Computed values

Calculations on La-doped polar orthorhombic Hf0.25Zr0.75O2 (Pca2₁) with La on 6.25% of cation sites and charge-compensating vacancies on 1.56% of O sites (stress-free, one quasi-random Zr23Hf7La2O63 cell) with DFT-LDA (remark: not checked against measurements) yield a Hill average of the bulk modulus, K_H of 211 GPa and a shear modulus (Voigt–Reuss–Hill average) of 100 GPa.